Computed values

* oxygen vacancy with incorporated nitrogen near the interface of amorphous SiO2 on amorphous InGaZnO4, model 2, a-InGaZnO4 side of interface 1, d = 2.3 Å: HSE06 (remark: one site in one model; a metastable level; the glass itself may hold the carrier; this method missed its lab check) (0/-1) charge transition level above the a-InGaZnO4 VBM 1.82 eV
* interstitial O atom in the vicinity of the a-Al2O3/a-InGaZnO4 interface, 5.3 Å into the amorphous InGaZnO4 from interface 2, bonded to 1 Ga + 1 O + 1 Zn at charge +2, bonded to 1 Ga + 2 In at charge -2: r²SCAN (remark: one site in one model; one charge is only metastable; the glass itself may hold the carrier; the defect moves or rebonds away from this site; its depth differs with its charge; the same calculation in HSE06 missed its lab check) (+2/+1) charge transition level above the a-InGaZnO4 VBM -0.08 eV